[DFT (r2SCAN)] tetragonal W3Si4 in No. 139 (remark: metallic, and in good metals electrons carry most of the heat): κ_e (Wiedemann–Franz, 300 K) = 37.00 W/(m·K), average sound velocity v_m = 4.50 km s⁻¹, fastest elastic wave speed in any crystal direction = 6.99 km s⁻¹, min. single-crystal sound speed (all directions) = 3.34 km s⁻¹, characteristic acoustic impedance of the polycrystalline material = 76.2 MRayl, amorphous limit of the lattice thermal conductivity at room temperature from the Cahill model = 1.19 W/(m·K)